Computed values

crystal, space group, functional, result
HPbPu3, Pm-3m, DFT (r2SCAN), formation enthalpy -0.55 eV atom⁻¹
CaFeRuSi2, I-4m2, DFT (r2SCAN), maximum ρλ over the transport axes 24.1 ×10⁻¹⁶ Ω m²; transport spin polarisation 31 %
Ca3Zr2NbN6, C2/m, DFT (r2SCAN), average atomic basin volume of calcium from Bader analysis 11.5 Å^3; average atomic basin volume of zirconium from Bader analysis 11.0 Å^3; average atomic basin volume of niobium from Bader analysis 10.7 Å^3; average atomic basin volume of nitrogen from Bader analysis 14.5 Å^3
Au2Cu3Sc4, C2/m, DFT (r2SCAN), maximum ρλ over the transport axes 20.4 ×10⁻¹⁶ Ω m²
Hf2MgSc, P4mm, DFT (r2SCAN), bulk modulus K 71 GPa
BaMnP2Se8, P-3, r²SCAN+rVV10, abs(CQ) for Mn 5.39 MHz; maximum manganese nuclear quadrupole resonance (NQR) frequency 1.62 MHz; electric field gradient Vzz at P -1.80 ×10²¹ V/m²; (Vxx − Vyy)/Vzz at the P site 0.00
La2Pt4GaSn3, P-4m2, DFT (r2SCAN), maximum ρλ over the transport axes 51.2 ×10⁻¹⁶ Ω m²
O2SrZn, Pnma, DFT (r2SCAN), number of 3d electrons per zinc atom in filled states 9.9; centroid of the occupied Zn 3d PDOS (E_VBM = 0) -4.87 eV; number of 2p electrons per oxygen atom in filled states 5.4; centroid of the occupied O 2p PDOS (E_VBM = 0) -1.92 eV